Computed values

crystal  case  functional  remark  thermodynamic threshold (T = 0 K) [eV]
the gas-phase dissociative electron attachment e⁻ + Hhfac → CF3C(O)CHC(CF2)OH + F⁻  parent molecule: hexafluoroacetylacetone (enol)  PBE0-D3(BJ)//ωB97X-D3(BJ)  not checked against measurements  1.37
gas-phase dissociative ionization e⁻ + Mo(O)EtCl → MoEtCl + O⁺ + 2 e⁻  -  ωB97M-V//ωB97X-D3(BJ)  not checked against measurements; a ground state's spin is unsure  20.04
gas-phase ion-pair formation e⁻ + Se(SiMe3)F → SeF⁻ + SiMe3⁺ + e⁻  -  r²SCAN-D4//ωB97X-D3(BJ)  not checked against measurements  7.37
gas-phase dissociative electron attachment e⁻ + Rh(EtCp)(CO)2 → Rh(EtCp)(CO)⁻ + CO  -  r²SCAN-D4//ωB97X-D3(BJ)  not checked against measurements  0.99